First-principles data

hexagonal Al2Sc (P6/mmm, no. 191) | GGA-PBEsol (remark: without LO-TO splitting) | top zone-centre optical mode 384 cm⁻¹
monoclinic Ga2Cu2Se2TeS (C2, no. 5) | GGA-PBEsol | CBM effective mass 0.05 m₀
trigonal CdZnFr2I6 (P-3m1, no. 164) | r2SCAN+SOC | ΔE_f -1.23 eV per atom
tetragonal Al2Os2LuB (P4/mmm, no. 123) | GGA-PBEsol (remark: doubtful) | average volume per atom 15.5 Å^3/atom
MgSO4 (F-43m) | RPA@r2SCAN | ΔE_f -2.06 eV per atom [expt.: MgSO4 (phase not stated): formation enthalpy = -1278 kJ/mol, or -2.208 eV/atom (298 K)]
CaCu2Te2 (P-3m1) | r²SCAN | calculated minimum vertical band gap 1.497 eV
orthorhombic HRhSe2 (Pmn2_1, no. 31) | r2SCAN+D3(BJ) | average volume per atom 18.1 Å^3/atom
tetragonal AlCu2BSe4 (I-4, no. 82) | HSE (remark: doubtful: it includes the strain energy of another functional's geometry) | ΔE_f -0.52 eV per atom
tetragonal Ga4Ti2Lu (I4/mmm, no. 139), +2.4% axial strain in the [001] direction | DFT-LDA | average DOS within approximately ±0.2 eV of the Fermi level 0.859 states/eV per atom
rock salt MgSe (Fm-3m, no. 225), +2.4% axial strain in the [001] direction | GGA-PBEsol (remark: without LO-TO splitting) | top zone-centre optical mode 201 cm⁻¹
tetragonal ordered PbSe0.5Te0.5 (P4/nmm, no. 129) | r²SCAN | average volume per atom 32.3 Å^3/atom
NaLi2BiCl6 (R3), on the lattice of NaLi2BiBr6 | r²SCAN | lowest zone-center optical phonon frequency (negative if imaginary) 53.89 cm⁻¹